First-principles data

Crystal & System & Theory & Remark & Result \\
\hline
reaction RhCp(CO)2* + O* → RhCp(CO)* + CO2* on Rh(100) & - & harmonic transition-state theory on r2SCAN+rVV10//rev-vdW-DF2 & the same calculation in rev-vdW-DF2 missed its lab check on barriers; a ligand is bound by another atom than usual; an adsorbate's ring lies on the surface, and has nearly left its metal; only an estimate, as no saddle converged & log10 of the reverse rate constant in s⁻¹ at 300 °C, per site at unit coverages 4.0 \\
reaction MoCpCl2* → MoCpCl* + Cl* on Mo(110) & - & harmonic transition-state theory on RPBE//rev-vdW-DF2 & an adsorbate's ring lies on the surface, and has nearly left its metal; the saddle has no imaginary mode on a rigid slab; the saddle is mainly another motion than the bond's breaking & log10 of the reverse rate constant in s⁻¹ at 300 °C, per site at unit coverages 5.9 \\
reaction SiH$_3$CH$_3$* → CH$_3$* + SiH$_3$* on Co/Si-terminated CoSi(100) precovered with 1.9 (Cp) per nm² & slab area 1.56 × 10⁻¹⁴ cm² per cell & harmonic transition-state theory on optB88-vdW//rev-vdW-DF2 & the same calculation in rev-vdW-DF2 missed its lab check on clean surfaces' barriers & log10 of the reverse rate constant in s⁻¹ at 300 °C, per site at unit coverages 3.7; decadic logarithm of the reactive sticking coefficient at 300 °C in the absence of blocking by the layer -3.5 \\